Computed values

[GGA-PBE] Al4 As1 P1 Sb2 in Pm: volume = 25.9 Å³ per atom
[PBE+D3(BJ)] F8 Nb1 Sb1 in C2/m: energy of formation = -2.57 eV per atom
[GGA-PBE] Ge1 Sc2 Te4 in I-4m2, P = 4 GPa: calculated band gap = 0.00 eV
[GGA-PBE] Ge3 N8 Sn3 in Pm, +1.5% (100) biaxial strain: lattice constant a = 8.447 Å, lattice constant b = 3.334 Å, lattice constant c = 8.665 Å, density = 5.398 g/cm³, mean distance to the nearest neighbour = 1.920 Å, shortest distance from Sn to its first shell of neighbours = 2.008 Å